First-principles data

According to r²SCAN+rVV10, SrTe<sub>2</sub>Y (R-3m) has an occupation n_4d per Y atom of 2.2, an occupation n_5s per Te atom of 1.7, a band center ε_5s − E<sub>F</sub> of occupied Te states of -12.57 eV, an occupation n_5p per Te atom of 4.9 and a band center ε_5p − E<sub>F</sub> of occupied Te states of -4.21 eV. At the r²SCAN+rVV10 level, BaS<sub>4</sub>Sn<sub>3</sub> (Cmcm) shows a centre of gravity of the occupied S 3p states with respect to the top of the valence band of -3.18 eV.